Simulation summary

According to dielectric-dependent range-separated hybrid r2SCAN, Ti on W's site in free-standing monolayer 2H-WS2 has a stable defect charge q (E$_{F}$ = midgap) of -1 e, a stable charge state, max. of 1 e and a minimum stable defect charge q$_{min}$ of -2 e.
According to PBEsol (partly with r2SCAN force constants) + T-matrix and Boltzmann transport, a P$_\text{Al}$ center in alpha-Al$_{2}$O$_{3}$ (R$\bar{3}$c) (1E20 defects/cm3 of charge -2, P relaxes away from the ideal site, no phonon scattering by carriers, direction-averaged) (remark: the same calculation in r2SCAN missed its lab check on dopants that give free carriers; the defect's scattering is probably a little low) has a decrease in the lattice contribution to the thermal conductivity at 300 K of 30 % and an additional thermal resistivity at 300 K of 12 m K/kW.
At the HISS level, one N atom replacing one O atom in amorphous In-Ga-Zn oxide (In:Ga:Zn atomic ratio 4:1:1) (O site, d(Ga–O) = 1.85, 1.87 Å and d(In–O) = 2.13 Å in the defect-free cell) (remark: a learned potential made the glass; not checked against measurements, and a related check on crystals missed; one site in one model) shows a (+/-) transition level below the conduction band of 1.04 eV and a (+/-) transition level above the valence band of 1.94 eV.
According to r2SCAN+rVV10//rev-vdW-DF2, the reaction Ti(CH3)* + H* → Ti* + CH4* on Si-terminated C49-TiSi2(021) (axes a < c < b) (remark: the same calculation in rev-vdW-DF2 missed its lab check; the saddle is only one stage's, and another may be higher; DFT didn't follow the whole path) has an activation energy relative to the separately adsorbed reactants of 1.05 eV.
According to ωB97M-V//ωB97X-D3(BJ), the reactant complex of the gas-phase insertion Pt(CH3)2(cod) + SiF2 → Pt(SiF2CH3)(CH3)(cod) (singlet; cod: 1,5-cyclooctadiene) (remark: not checked against measurements) has an enthalpy at 298 K with respect to the infinitely separated reactants of -45.9 kJ/mol.
According to TASK on r2SCAN geometries, 4H-SiC (P63mc) doped with gallium to 1.3×10²¹ cm⁻³ (2.78% of the silicon sites) (ordered array of neutral impurities on hexagonal (h) sites, 4 nearest-neighbor C, pure host's r2SCAN lattice, local symmetry 3m, spin-orbit coupling neglected) (remark: not checked against measurements; another form is close in energy, and other methods may prefer it) has a doping-induced shift of the lowest sublevel of the split valence band edge of -0.383 eV, a share of the valence-band-edge spectral weight in the lowest split level of 18 %, an E$_{v}$(doped) − E$_{v}$(undoped) for the second-lowest sublevel of the split edge of 0.164 eV and a spectral weight w of the second-lowest-lying state split from the VB edge of 80 %.
According to r2SCAN ΔSCF on r2SCAN+rVV10 geometries, a surface Hf atom (bonded to 6 O, and to Cl of the adsorbate; 1.3 Å below the adsorbate-free surface's top heavy atom) beside the adsorbed product of the step MoO2Cl2 → MoO2Cl* + Cl* on bare monoclinic HfO2(-111) (coverage 0.76 per nm²) (remark: its lab check passed, but had no case like this; the product may have lower forms; less sure for a transition metal in a compound) has a Hf 4f7/2 binding energy shift relative to the substrate peak of 0.11 eV, an initial-state contribution to the Hf 4f7/2 core-level shift relative to the substrate peak of 0.07 eV and a final-state contribution to the Hf 4f7/2 core-level shift relative to the substrate peak of 0.04 eV.
According to CCSD(T)//ωB97X-D3(BJ), the gas-phase dissociative electron attachment e⁻ + AlCl2(AsH3) → AlCl(AsH3)⁻ + Cl (remark: not checked against measurements) has a minimum energy thermochemically required for the reaction at 0 K of 3.08 eV.
At the HSE06 level, H_i in a-In-Ga-Zn-O (In:Ga:Zn = 3:2:1) (independent structural model 1 with 174 atoms) (remark: a learned potential made the glass; not checked against measurements; the RPA puts such levels lower in energy) shows a level depth E$_{C}$ − ε(+1/-1) with each charge at its own most stable site (charge -1 limited to the hydride form) of -0.88 eV and a defect level +1/-1 below E$_{C}$ (positive = below the CBM), with each charge state at its minimum-energy site of -0.51 eV.
At the HSE06 level, an O vacancy holding one H (charge 0; as H on metal; the missing O was bonded to 1 In, 1 Ga and 2 Zn; nearest metals Ga at 1.8 Å, Zn at 2.1 Å, In at 2.4 Å, Zn at 2.6 Å and Ga at 2.6 Å) in non-crystalline InGaZnO$_{4}$ formed by cooling at 270 kelvin per picosecond (remark: not checked against measurements; a learned potential made the glass) shows an energy relative to the average of the two neighboring charge states (positive if this form is never stable) of 0.83 eV.
At the HSE06-D3//r2SCAN+rVV10 level, HCOOH adsorbed on β-Si$_{3}$N$_{4}$(0001) carrying 6.0 F atoms and 6.0 NH groups per square nanometre (molecular adsorption, coverage 0.67 nm⁻²) (remark: not checked against measurements) shows an E$_{ads}$ (negative for stable adsorption) of -0.54 eV.
According to HISS, O_i in a-In-Ga-Zn-O (In:Ga:Zn = 1:1:2) (at a site where it rests at charge 0 as a peroxide ion, with O bonded to Ga at 1.93 Å, In at 2.19 Å, and O bonded to In at 2.07 Å, Zn at 2.20 Å, Fermi level at the conduction band minimum, against ½O2) (remark: a learned potential made the glass; not checked against measurements, and a related check on crystals missed; one site in one model) has a formation energy of the defect in the 0 charge state of 1.13 eV and a formation energy of the defect in the -2 charge state of -1.60 eV.
At the harmonic transition-state theory on rev-vdW-DF2 level, CH$_{3}$CH(CH$_{3}$)O* → CH$_{3}$C(CH$_{3}$)O* + H* on Cu(111) (remark: this method missed its lab check on barriers) shows a log10(k$_{f}$/s⁻¹) at 200 °C of 3.2, a log10(k$_{f}$/s⁻¹) at 300 °C of 5.1, a log10(k$_{f}$/s⁻¹) at 400 °C of 6.3 and a 300 °C reverse rate constant per site at unit coverages, log10(k/s⁻¹) of 7.1.
According to harmonic transition-state theory on rev-vdW-DF2, the reaction Al(acac)(CH3)* → Al(acac)* + CH3* on Al-terminated θ-CuAl2(001) precovered with 10.9 O per nm² (1.46 nm² cell, acac: acetylacetonate) (remark: this method missed its lab check on clean surfaces' barriers; the surface itself rearranges; the layer rearranges into a lower form than its reference; the layer has a lower arrangement that the search missed; the barrier may be too high, as the path starts above the reactants' lowest state; counts from the reactant's rearranged layer; the top may be too high, as its layer is in a higher form than the reactant's; may include a further rebuilding of the surface; the path may rise further; only an estimate, as no saddle converged) has a log10(k$_{f}$/s⁻¹) at 200 °C of -9.6, a log10(k$_{f}$/s⁻¹) at 300 °C of -6.3 and a log10(k$_{f}$/s⁻¹) at 400 °C of -3.9.
According to ωB97M-V/C-PCM//B3LYP-D4, the aqueous reaction in which H$_{2}$O$_{2}$ oxidizes the silicon–silicon bond of SiH(OH)-Si on an edge of the hydrogen-capped ten-silicon cage representing the silicon (100) face (microsolvated by 3 additional H2O, c(etchant) = 1 mol/L, oxidation in multiple steps) (remark: this method missed its lab check) has a ΔG(separated reactants → reactant complex) at 25 °C of 24.8 kJ/mol, a G(first intermediate, adduct) − G(separated reactants) at 25 °C of 77.6 kJ/mol, a relative Gibbs energy of TS2 (hydrogen transfer, 25 °C, separated reactants as zero) of 77.6 kJ/mol, a Gibbs free energy of the second intermediate (adduct) relative to the separated reactants at 25 °C of 71.2 kJ/mol, a Gibbs energy of the third transition state relative to the separated reactants (Si-O forms, Si-Si breaks, O-O breaks and 3 H transfers, 25 °C) of 85.1 kJ/mol and a ΔG(separated reactants → product complex) at 25 °C of -485.6 kJ/mol.
According to scalar-relativistic CCSD(T), an isolated pair of neutral O and La atoms (lowest electronic state found, relative to the separate atoms) (remark: not checked against measurements) has a V(r = 0.2 Å) of 8131.3 eV, a V(r = 0.25 Å) of 4996.3 eV, a V(r = 0.4 Å) of 1634.0 eV, a V(r = 0.5 Å) of 865.0 eV, a V(r = 0.6 Å) of 494.4 eV and a V(r = 0.7 Å) of 301.7 eV.
At the r2SCAN on r2SCAN+rVV10 geometries level, a Cl atom (in Cl3Si; bonded to Si; Cl-Si 2.04 Å) of reacted SiCl4 (split into Cl3Si (on F) and Cl (on Al)) on (0001)-oriented AlN with three-quarters of a monolayer of fluorine atoms, referenced to the topmost aluminum layer (at a coverage of 1.00/nm²) (remark: the slab has an unscreened polarization field; other products may be lower) shows a Bader charge on Cl in the ground state of -0.71 e, a Q$_{Bader}$ of Cl (final state, incl. core-hole charge) of 0.01 e and a number of electrons gained by the adsorbate on core-hole formation from Bader analysis, which overestimates the charge transfer of 0.13.
At the PBEsol on rescaled r2SCAN geometries level, an added carbon atom in amorphous Ta$_{2}$N (in one cell, at the most stable site, with nearby atoms Ta 2.11, Ta 2.17, Ta 2.21, Ta 2.28, Ta 2.33, Ta 2.51 Å away, without zero-point energy) (remark: not checked against measurements; a learned potential made the glass) shows a solution energy at the most stable site (per atom, from diamond) of -1.60 eV.
According to rev-vdW-DF2, CH$_{2}$CCHCCH$_{2}$* → CH$_{2}$CCHCCH* + H* on Al/Ni-terminated NiAl(110) has a breaking C-H bond distance at the TS of 1.82 Å, a modulus of the imaginary harmonic frequency of the transition structure on a rigid slab of 700 1/cm, a net Bader charge of the adsorbate at the transition state of -2.35 e and a ΔE$_{ZPE}$‡ for the forward reaction of -0.16 eV.
At the harmonic transition-state theory on rev-vdW-DF2 level, CH$_{3}$CH$_{2}$CH* → CH$_{3}$CH$_{2}$C* + H* on Ru(0001) (remark: this method missed its lab check on barriers) shows a log10(k$_{f}$/s⁻¹) at 200 °C of 13.0, a log10(k$_{f}$/s⁻¹) at 300 °C of 13.1, a log10(k$_{f}$/s⁻¹) at 400 °C of 13.1 and a 300 °C reverse rate constant per site at unit coverages, log10(k/s⁻¹) of 6.4.
At the DD-PBE0 level, interstitial H in amorphous In-Ga-O with an In/Ga atomic ratio of 1/1 (180-atom model no. 2, E$_{F}$ = E$_{CBM}$, chemical potential from ½H$_{2}$) (remark: a learned potential made the glass; not checked against measurements) shows an E$_{f}$ at the most stable site (q = +1) of -0.76 eV and a formation energy at the most stable site in charge state -1 (hydride only at charge -1) of 0.63 eV.
At the RPBE on r2SCAN geometries level, vacancy-assisted Ir migration in cubic Rh (Fm$\bar{3}$m) (on the Rh sublattice, in a pair with one Rh vacancy) (remark: the same calculation in r2SCAN missed its lab check on differences between solutes) shows an intrinsic diffusion activation energy (equilibrium vacancies) of 3.83 eV and a diffusion activation energy at constant vacancy concentration of 2.07 eV.
At the TASK on r2SCAN geometries level, InAs (space group F-43m) doped with 5.6×10²⁰ cm⁻³ Tl occupying 3.12% of the In sublattice (ordered neutral dopants, r2SCAN+rVV10 lattice parameters of the pristine host, spin-orbit coupling neglected) (remark: not checked against measurements) shows a ΔE$_{V}$ on doping (host-core aligned) of 0.015 eV, an unfolded weight at the valence band edge E$_{v}$ of 100 %, a Tl contribution to the valence band maximum of 1.0 %, an E$_{C}$(doped) − E$_{C}$(undoped) with the host cores aligned of -0.059 eV, an unfolded spectral weight of the conduction band minimum of 98 % and a proportion of the CBM wavefunction residing on Tl of 3.8 %.
According to transition-state theory on rev-vdW-DF2//r2SCAN+rVV10, (cyclopentadienyl)tris(dimethylamido)hafnium adsorbed on a full inhibitor layer of trimethoxy(phenyl)silane (bound by SiPh(OMe)3 + H* → SiC8H11O2* + CH4O; 2.1 per nm²), less one molecule per cell, on amorphous SiO$_{2}$ with 4.1 OH per 100 Å² of surface (10 Pa gas pressure, 1.45 nm² cell) (remark: not checked against measurements; one patch of a glass that a learned potential made; the reference layer relaxed to a lower form; the slab has a lower form; with estimated vibrations) has a base-10 logarithm of the equilibrium fractional coverage of the intact adsorbate at 250 °C, without reactions of -6.5.